{"formula": "gaseous Zr(NCO)(OMe)3", "case": "name: (isocyanato)trimethoxozirconium", "xc": "B2GP-PLYP-D3(BJ)//ωB97X-D3(BJ)", "remark": "not checked against measurements", "vertical ionization potential [eV]": 10.18, "IP_ad [eV]": 9.50, "EA_adiab [eV]": -0.04, "VDE of the anion [eV]": 1.37}
{"formula": "gaseous TiHF", "case": "name: fluorohydridotitanium", "xc": "CCSD(T)//ωB97X-D3(BJ)", "remark": "not checked against measurements", "vertical ionization potential [eV]": 7.85, "IP_ad [eV]": 7.61, "EA_vert [eV]": 0.73}
{"formula": "gaseous SnH2(NH2)", "case": "name: amidodihydridotin", "xc": "B2GP-PLYP-D3(BJ)//ωB97X-D3(BJ)", "remark": "not checked against measurements", "vertical ionization potential [eV]": 7.70, "IP_ad [eV]": 6.88, "EA_vert [eV]": 1.06, "EA_adiab [eV]": 1.74, "VDE of the anion [eV]": 2.40}
{"formula": "gaseous Ir(CO)(PH3)", "case": "name: carbonyl(phosphine)iridium", "xc": "r2SCAN-D4//ωB97X-D3(BJ)", "remark": "not checked against measurements", "vertical ionization potential [eV]": 7.79, "VDE of the anion [eV]": 1.92}
{"formula": "gaseous Ir(allyl)2", "case": "name: bis(allyl)iridium", "xc": "CCSD(T)//ωB97X-D3(BJ)", "remark": "not checked against measurements", "vertical ionization potential [eV]": 7.35, "IP_ad [eV]": 6.68, "EA_vert [eV]": 1.22, "EA_adiab [eV]": 1.48, "VDE of the anion [eV]": 1.62}
{"formula": "gaseous Fe(OH)2", "case": "name: dihydroxoiron", "xc": "B2GP-PLYP-D3(BJ)//ωB97X-D3(BJ)", "remark": "not checked against measurements", "vertical ionization potential [eV]": 9.48, "IP_ad [eV]": 9.16}
{"formula": "gaseous GaMe2(CH2tBu)", "case": "name: dimethyl(neopentyl)gallium", "xc": "B2GP-PLYP-D3(BJ)//ωB97X-D3(BJ)", "vertical ionization potential [eV]": 8.94}
{"formula": "gaseous Hf(SiCl3)Cl3", "case": "name: trichloro(trichlorosilyl)hafnium", "xc": "ωB97M-V//ωB97X-D3(BJ)", "remark": "not checked against measurements", "vertical ionization potential [eV]": 9.92, "first adiabatic ionization energy (cation relaxes to a rearranged structure) [eV]": 8.63, "EA_vert [eV]": 1.58, "EA_adiab [eV]": 2.02, "VDE of the anion [eV]": 2.62}
{"formula": "gaseous V(O)H2", "case": "name: dihydridooxovanadium", "xc": "ωB97M-V//ωB97X-D3(BJ)", "remark": "not checked against measurements; unsure, as CCSD(T) disagrees", "vertical ionization potential [eV]": 9.52}
{"formula": "gaseous ZnEt", "case": "name: ethylzinc", "xc": "B2GP-PLYP-D3(BJ)//ωB97X-D3(BJ)", "remark": "not checked against measurements", "vertical ionization potential [eV]": 7.02, "IP_ad [eV]": 6.93, "EA_vert [eV]": 0.64, "EA_adiab [eV]": 0.72, "VDE of the anion [eV]": 0.76}
{"formula": "gaseous SiH2(OMe2)", "case": "name: (dimethyl ether)dihydridosilicon", "xc": "PBE0-D3(BJ)//ωB97X-D3(BJ)", "remark": "not checked against measurements", "vertical ionization potential [eV]": 7.51, "IP_ad [eV]": 6.76, "adiabatic electron affinity (anion is a weakly bound complex of fragments) [eV]": 0.60, "anion vertical detachment energy (anion consists of loosely bound fragments) [eV]": 1.45}
{"formula": "gaseous AlH(tBu)", "case": "name: (tert-butyl)hydridoaluminium", "xc": "B2GP-PLYP-D3(BJ)//ωB97X-D3(BJ)", "remark": "not checked against measurements", "vertical ionization potential [eV]": 7.02, "EA_vert [eV]": 0.66, "EA_adiab [eV]": 1.01, "VDE of the anion [eV]": 1.26}
{"formula": "gaseous Ge(SMe)4", "case": "name: tetrakis(methanethiolato)germane", "xc": "r2SCAN-D4//ωB97X-D3(BJ)", "remark": "not checked against measurements", "vertical ionization potential [eV]": 8.06, "IP_ad [eV]": 7.87, "EA_adiab [eV]": 0.75, "VDE of the anion [eV]": 1.98}
{"formula": "gaseous Si(SH)3", "case": "name: tris(sulfanyl)silicon", "xc": "r2SCAN-D4//ωB97X-D3(BJ)", "remark": "not checked against measurements", "vertical ionization potential [eV]": 7.72, "IP_ad [eV]": 6.77, "EA_vert [eV]": 1.22, "EA_adiab [eV]": 2.07, "VDE of the anion [eV]": 2.90}
{"formula": "gaseous Ru(O2CH)2", "case": "name: bis(formato)ruthenium", "xc": "B2GP-PLYP-D3(BJ)//ωB97X-D3(BJ)", "remark": "not checked against measurements", "vertical ionization potential [eV]": 8.76, "IP_ad [eV]": 8.58, "EA_vert [eV]": 1.38}
{"formula": "gaseous RhCp(py)", "case": "name: (cyclopentadienyl)(pyridine)rhodium", "xc": "PBE0-D3(BJ)//ωB97X-D3(BJ)", "remark": "not checked against measurements", "vertical ionization potential [eV]": 7.15, "first adiabatic ionization energy (cation relaxes to a rearranged structure) [eV]": 6.25, "adiabatic EA (anion rearranges during geometry optimization) [eV]": 0.54}